Simulation summary

When molybdenum disilicide (space group I4/mmm) (C11b structure, in compression along [001], other stresses relaxed) is calculated with r²SCAN (remark: past the first instability in r2SCAN), the interatomic distance of the most elongated Mo-Si neighbor pair at 18% strain in compression is 2.614 angstrom, the interatomic distance of the most elongated Mo-Si neighbor pair at 20% strain in compression is 2.622 angstrom, the interatomic distance of the most elongated Mo-Si neighbor pair at 22% strain in compression is 2.631 angstrom, the interatomic distance of the most elongated Mo-Si neighbor pair at 24% strain in compression is 2.638 angstrom, the interatomic distance of the most elongated Mo-Si neighbor pair at 26% strain in compression is 2.648 angstrom and the interatomic distance of the most elongated Mo-Si neighbor pair at 28% strain in compression is 2.660 angstrom.